Simulation summary

Task: estimate the r2SCAN with HSE06 band edges result for a Tb atom occupying a Na lattice site in MgNa2O12Si5 (P2/c) (Wyckoff 2f, x = 0.5, y = 0.46, z = 0.25, most favourable chemical potentials for this defect) (remark: further charges may be stable).
Answer: formation energy with Fermi level at valence band top (charge +2) -6.76 eV, formation energy with Fermi level at valence band top (charge +1) -0.94 eV and formation energy with Fermi level at valence band top (charge 0) 4.68 eV

Task: estimate the r2SCAN+rVV10 with HSE06 band edges result for antisite S on the I sublattice in Ac3IS8Si2 (C2/c) (growth conditions most conducive to defect formation).
Answer: formation energy with Fermi level at valence band top (charge +3) -0.43 eV, formation energy with Fermi level at valence band top (charge +2) -0.40 eV, formation energy with Fermi level at valence band top (charge +1) -0.70 eV, formation energy with Fermi level at valence band top (charge 0) 1.07 eV and formation energy with Fermi level at valence band top (charge -1) 2.17 eV